Calculated properties

We ran r2SCAN on cubic IrMn3N (Pm-3m) (remark: doubtful) and found that its electronic density of states near the Fermi level (within about 0.2 eV) is 1.262 states/eV per atom.

When monoclinic Nb2Mo2CN3 (P2/m) (+2% uniaxial strain parallel to [010]) is calculated with WC, the electronic density of states near the Fermi level (within about 0.2 eV) is 0.279 states/eV per atom.

We ran PBE on an ultrathin sheet of ZrSnSe4 (uniaxially strained in-plane by +1.2%, normal to a shortest lattice vector) and found that its electronic density of states near the Fermi level (within about 0.2 eV) is 0.192 states/eV per atom.

When antiperovskite Co3InN (-1% uniaxial strain parallel to [111]) is calculated with RPBE, the electronic density of states near the Fermi level (within about 0.2 eV) is 0.558 states/eV per atom, the spin polarization P close to the Fermi level is -45.73 %, the maximum local spin moment is 1.004 Bohr magnetons, the energy relative to the unstrained structure is 0.868 meV/atom and the applied uniaxial stress (σ > 0 for tension) is -2.303 GPa.

We ran LDA on trigonal Cr3AuZn2 (P-3m1) and found that its electronic density of states near the Fermi level (within about 0.2 eV) is 1.145 states/eV per atom, its spin polarization P close to the Fermi level is 23.14 % and its maximum local spin moment is 2.917 Bohr magnetons.

We ran LDA on orthorhombic LiMo3O4 (Cmmm) (at 20 GPa) and found that its electronic density of states near the Fermi level (within about 0.2 eV) is 0.430 states/eV per atom.

We ran LDA on orthorhombic RuPd2Co3Si3 (Amm2) (+2.25% shear, axes [001] and [100]) and found that its electronic density of states near the Fermi level (within about 0.2 eV) is 0.994 states/eV per atom, its spin polarization P close to the Fermi level is -10.54 % and its maximum local spin moment is 0.273 Bohr magnetons.

When trigonal Nb2C (P-3m1) is calculated with LAK, the electronic density of states near the Fermi level (within about 0.2 eV) is 0.283 states/eV per atom and the mean Fermi velocity ⟨v_F⟩ is 3.675 10⁵ m/s.